- hexagonal Ni2OS (space group No. 187), at 10 gigapascals: PBEsol average DOS within approximately ±0.2 eV of the Fermi level 0.519 states/eV per atom, mean carrier speed at the Fermi energy 2.550 10⁵ m/s
- monoclinic W3Re (space group No. 10), ε_biax = +1% in the (001) plane: r²SCAN average DOS within approximately ±0.2 eV of the Fermi level 0.646 states/eV per atom, mean carrier speed at the Fermi energy 6.395 10⁵ m/s
- ReMoO6 (space group P4/mmm): r²SCAN average DOS within approximately ±0.2 eV of the Fermi level 0.156 states/eV per atom
- rhombohedral Hf2Nb3N5 (space group No. 166): LAK average DOS within approximately ±0.2 eV of the Fermi level 0.385 states/eV per atom
- LaMnZn2 (space group P4/mmm): SCAN average DOS within approximately ±0.2 eV of the Fermi level 0.669 states/eV per atom, degree of spin polarisation around EF -9.62 %, highest spin magnetic moment among all atomic sites 3.869 Bohr magnetons
- rhombohedral SrCu2Ga (space group No. 166), under uniaxial strain of +1% in the [0001] direction: r²SCAN+rVV10 average DOS within approximately ±0.2 eV of the Fermi level 0.447 states/eV per atom, mean carrier speed at the Fermi energy 6.625 10⁵ m/s
- monoclinic PtNi3GeSi3 (space group No. 6), at 3 gigapascals: PBEsol average DOS within approximately ±0.2 eV of the Fermi level 0.298 states/eV per atom
- orthorhombic Sr3Ca3Au2ZnHg (space group No. 38), ε_biax = -2.4% in the (001) plane: LDA (remark: doubtful) average DOS within approximately ±0.2 eV of the Fermi level 0.566 states/eV per atom
- tetragonal PdCuAl4 (space group No. 123): LDA (VWN) average DOS within approximately ±0.2 eV of the Fermi level 0.347 states/eV per atom
- orthorhombic Ti4CN3 (space group No. 65), ε_biax = -0.5% in the (100) plane: PBEsol average DOS within approximately ±0.2 eV of the Fermi level 0.350 states/eV per atom, total energy per atom referenced to zero strain 0.992 meV per atom, mean in-plane stress σ∥ (positive = tensile) -3.192 GPa
- monoclinic Ag3In3SnSb (space group No. 6), (010) in-plane biaxial strain of +2.4%, no out-of-plane cell relaxation: LDA average DOS within approximately ±0.2 eV of the Fermi level 0.359 states/eV per atom, total energy per atom referenced to zero strain 10.24 meV per atom, mean in-plane stress σ∥ (positive = tensile) 2.776 GPa
- tetragonal Bi2Cd (space group No. 139), fixed Bi2Pd cell: r²SCAN+rVV10 average DOS within approximately ±0.2 eV of the Fermi level 0.457 states/eV per atom, mean carrier speed at the Fermi energy 10.77 10⁵ m/s
- B1 SiC: PBE average DOS within approximately ±0.2 eV of the Fermi level 0.151 states/eV per atom, mean carrier speed at the Fermi energy 5.056 10⁵ m/s, ΔE (vs. R3m phase) 743.0 meV per atom
- rhombohedral Y4AgHg2Ga (space group No. 166): r²SCAN average DOS within approximately ±0.2 eV of the Fermi level 0.734 states/eV per atom
- orthorhombic PbTaNb2O6 (space group No. 38): PBE average DOS within approximately ±0.2 eV of the Fermi level 0.260 states/eV per atom
- monoclinic PdNiSi2 (space group No. 4), under uniaxial strain of -1.5% in the [001] direction: LDA average DOS within approximately ±0.2 eV of the Fermi level 0.319 states/eV per atom
- hexagonal SiGe (space group No. 194): LAK average DOS within approximately ±0.2 eV of the Fermi level 0.321 states/eV per atom, mean carrier speed at the Fermi energy 12.23 10⁵ m/s
- orthorhombic TiNbGa2 (space group No. 47), ε_biax = -2.25% in the (001) plane: revPBE average DOS within approximately ±0.2 eV of the Fermi level 0.449 states/eV per atom, mean carrier speed at the Fermi energy 5.073 10⁵ m/s
- tetragonal Li2PbPBi (space group No. 99): PBEsol average DOS within approximately ±0.2 eV of the Fermi level 0.409 states/eV per atom
- trigonal IrCo2 (space group No. 164): PBEsol (remark: not the ground state) average DOS within approximately ±0.2 eV of the Fermi level 1.322 states/eV per atom, mean carrier speed at the Fermi energy 3.160 10⁵ m/s, degree of spin polarisation around EF -17.58 %, highest spin magnetic moment among all atomic sites 1.620 Bohr magnetons
- rhombohedral Nb3Ta3PtAl (space group No. 146), ε_biax = +0.75% in the (0001) plane: r²SCAN average DOS within approximately ±0.2 eV of the Fermi level 1.214 states/eV per atom, total energy per atom referenced to zero strain 1.699 meV per atom, mean in-plane stress σ∥ (positive = tensile) 2.241 GPa
- Pb4TeSeS2 (space group Fmm2): PBEsol (remark: doubtful) average DOS within approximately ±0.2 eV of the Fermi level 0.009 states/eV per atom
- tetragonal TiTaO4 (space group No. 119), +2% strain along [100], no Poisson relaxation: PBE average DOS within approximately ±0.2 eV of the Fermi level 0.644 states/eV per atom, degree of spin polarisation around EF 87.88 %, highest spin magnetic moment among all atomic sites 0.669 Bohr magnetons, total energy per atom referenced to zero strain 3.009 meV per atom, uniaxial tensile stress (negative in compression) 4.925 GPa
- orthorhombic Re3Ru5 (space group No. 25): LDA average DOS within approximately ±0.2 eV of the Fermi level 0.737 states/eV per atom
- hexagonal Ni6Ge2P (space group No. 189), at 6 gigapascals: PBEsol average DOS within approximately ±0.2 eV of the Fermi level 0.216 states/eV per atom
- hexagonal Pt2Sn (space group No. 194), at 20 gigapascals: PBEsol average DOS within approximately ±0.2 eV of the Fermi level 0.383 states/eV per atom
- Ta3CN2 (space group Amm2): PBE (remark: doubtful: the average over energy may be far from the value at the Fermi level itself, and can even change the other way) average DOS within approximately ±0.2 eV of the Fermi level 0.221 states/eV per atom
- tetragonal ZrH (space group No. 131), fixed TiH cell: PBEsol average DOS within approximately ±0.2 eV of the Fermi level 0.480 states/eV per atom
- hexagonal ScTaBO (space group No. 187): PBEsol average DOS within approximately ±0.2 eV of the Fermi level 0.231 states/eV per atom
- orthorhombic AuCuSn2 (space group No. 51), [100], [001] shear strain component = +4.5%: r²SCAN average DOS within approximately ±0.2 eV of the Fermi level 0.335 states/eV per atom
- hexagonal TiReS4 (space group No. 187), at 2 gigapascals: LDA (VWN) average DOS within approximately ±0.2 eV of the Fermi level 0.735 states/eV per atom
- cubic CaGa2 (space group No. 227): r²SCAN average DOS within approximately ±0.2 eV of the Fermi level 0.432 states/eV per atom